α-quartz SiO₂(0001) slab at a geminal hydroxyl coverage of 9.7 OH/nm², etch step (*O)2SiF2 + H2O(g) + H2O(g) → (*O)SiF2(OH) + *OH + H2O(g) (H2O breaking the Si-O back bond, with a second H2O as the proton's relay), 1.44 nm² supercell
functional: rev-vdW-DF2//r²SCAN+rVV10
remark: not checked against measurements; a better way to the gas may need less
desorption energy of the gaseous product: 0.58 eV